{"formula": "WZ indium monoarsenide", "measured": "InAs (F-43m): refractive index = 3.5 (approximate)", "xc": "r2SCAN+rVV10 shifted to the HSE06 gap", "ordinary index no at 589 nm (E ⊥ c)": 3.62, "c-axis refractive index at 589 nm": 3.59}
{"formula": "Mn3In2Cl8", "sg": "C2/m, no. 12", "xc": "r2SCAN+U+rVV10 shifted to the HSE06 gap", "refractive index nb at 589 nm": 1.94, "principal index of refraction at λ = 589 nm with vibration direction 7° from c": 1.94, "refractive index at 589 nm nearly normal to the bc plane": 1.99}
{"formula": "C7H5ClN4O", "sg": "P21/c", "xc": "r2SCAN+rVV10 shifted to the HSE06 gap", "refractive index nb at 589 nm": 1.70, "n (λ = 589 nm, E at 26° to a)": 1.79, "principal index of refraction at λ = 589 nm with vibration direction 36° from c": 2.03}
{"formula": "KFeScS3", "sg": "P21/m, no. 11", "xc": "r2SCAN shifted to the HSE06 gap", "n (λ = 589 nm, E at 29° to b)": 1.48, "n (λ = 589 nm, E at 28° to a)": 2.16, "principal index of refraction at λ = 589 nm with vibration direction 54° from c": 3.18}